Simulation summary

When a vacancy of O in α-quartz SiO2 in P3221 (net spin 1 μB at charge +1 and 0 μB at charge 0, in a metastable form at charge +1) is calculated with HSE06 (remark: one charge is never the lowest (negative U)), the transition level above valence band (+1/0) is 1.53 eV and the transition level below conduction band (+1/0) is 6.30 eV.

When a Zn atom (neighbours O at 1.90, 1.96, 2.02 and 2.14 Å; nearest metal In at 2.82 Å; 1.96 Å from the defect) at an O vacancy (charge +2; the missing O was bonded to 1 In and 3 Zn; nearest metals Zn at 2.0 Å, In at 2.2 Å, Zn at 2.4 Å, Zn at 2.7 Å and Zn at 3.3 Å) in glassy InGaZnO$_4$ is calculated with HSE06 on r2SCAN geometries (remark: such values missed their lab check; a learned potential made the glass; includes a lasting rearrangement of the glass), the quadrupole coupling C_Q of ⁶⁷Zn is -23.3 MHz and the field-gradient asymmetry η is 0.77.